Simulation summary

Within HSE06, In2SbAs (space group No. 115) (remark: doubtful: it includes the strain energy of another functional's geometry) is found to have a ΔH_mix relative to InAs (F-43m) and InSb (F-43m) of 24.74 meV/atom.

In4SbAs3 (space group No. 215) was studied in HSE06 (remark: doubtful: it includes the strain energy of another functional's geometry), where its ΔH_mix relative to InAs (F-43m) and InSb (F-43m) equals 19.82 meV/atom.